Calculated properties

Calculations on LaScAl2O6 (space group P4/mmm) (1 + 1 superlattice) with MS2 yield a harmonic mean of the directional hole effective masses of 0.856 mₑ. Calculations on CsRbH2Te2 (space group P21/m) (2 + 2 superlattice) with LDA yield a harmonic mean of the directional hole effective masses of 0.730 mₑ. Calculations on GeSeS (space group Pc) (1 + 1 superlattice) with LDA yield a harmonic mean of the directional hole effective masses of 0.553 mₑ. With LDA, we obtain for Cs2LaScCd2S6 (space group C2/m) (1 + 1 superlattice) a harmonic mean of the directional hole effective masses of 0.888 mₑ.